First-principles data

- intermediate in the gas-phase formation of TiHCl3 and AlH2Cl from TiCl4 and AlH3 via ligand exchange, singlet state, old and new bonds both present: ωB97X-D3(BJ) entropy relative to the separated reactants at 298 K and 1 bar -132.1 J/(mol K), length of the additional Ti-Al bond between the two reactants 3.01 Å, order of the additional titanium-aluminum bond between the two reacting species from Mayer analysis 0.23, net Hirshfeld charge on the first reactant moiety 0.04 e
- complex of InHCl2 with SiH3SiH2Cl formed when InCl3 and Si2H6 exchange ligands in the gas phase, in the singlet electronic state: ωB97X-D3(BJ) entropy relative to the separated reactants at 298 K and 1 bar -143.6 J/(mol K), net Hirshfeld charge on the first reactant moiety -0.06 e
- product complex of the gas-phase reaction CoCp(CO)2 + Si(NH2)4 → Co(NH2)(CO)2 + Si(NH2)3(cyclo[CHCHCHCHCH]), singlet; second reactant: a molecular model of an amino group; surface modeled: silicon nitride: ωB97X-D3(BJ) entropy relative to the separated reactants at 298 K and 1 bar -199.3 J/(mol K), length of the additional Co-N bond between the two reactants 1.98 Å, order of the additional cobalt-nitrogen bond between the two reacting species from Mayer analysis 0.60, net Hirshfeld charge on the first reactant moiety -0.06 e
- reactant complex of the gas-phase reaction CoCp(CO) + Si(NH2)(OSiH3)3 → CoH(NHSi(OSiH3)3)Cp(CO), triplet; second reactant: a molecular model of an amino group on oxide; surface modeled: silicon oxynitride: ωB97X-D3(BJ) entropy relative to the separated reactants at 298 K and 1 bar -199.0 J/(mol K), net Hirshfeld charge on the first reactant moiety -0.14 e, spin density summed over the first reactant's atoms 1.95
- pre-reactive complex of the abstraction Al(CH3)2Cl + SiH3 → Al(CH3)2 + SiH3Cl in the gas phase, doublet state: ωB97X-D3(BJ) entropy relative to the separated reactants at 298 K and 1 bar -132.1 J/(mol K), length of the additional Al-Si bond between the two reactants 2.74 Å, order of the additional aluminum-silicon bond between the two reacting species from Mayer analysis 0.32, net Hirshfeld charge on the first reactant moiety -0.14 e, spin density summed over the first reactant's atoms 0.34
- intermediate in the gas-phase formation of InHF2 and BH2F from InF3 and BH3 via ligand exchange, singlet state, old and new bonds both present: ωB97X-D3(BJ) entropy relative to the separated reactants at 298 K and 1 bar -130.7 J/(mol K), length of the additional In-B bond between the two reactants 2.54 Å, order of the additional indium-boron bond between the two reacting species from Mayer analysis 0.21, net Hirshfeld charge on the first reactant moiety 0.07 e
- the reactant complex of the gas-phase reaction Hf(CH3O)(MeCp)2(CH3) + Si(OH)(NH2)3 → Hf(OSi(NH2)3)(MeCp)2(CH3) + CH3OH, singlet; second reactant: a molecular model of a silanol on nitride; surface modeled: silicon nitride: ωB97X-D3(BJ) entropy relative to the separated reactants at 298 K and 1 bar -199.5 J/(mol K), net Hirshfeld charge on the first reactant moiety 0.07 e
- the reactant complex of the gas-phase abstraction TiI4 + CH3 → TiI3 + CH3I, doublet: ωB97X-D3(BJ) entropy relative to the separated reactants at 298 K and 1 bar -123.8 J/(mol K), length of the additional Ti-C bond between the two reactants 2.85 Å, order of the additional titanium-carbon bond between the two reacting species from Mayer analysis 0.27, net Hirshfeld charge on the first reactant moiety -0.07 e, spin density summed over the first reactant's atoms 0.23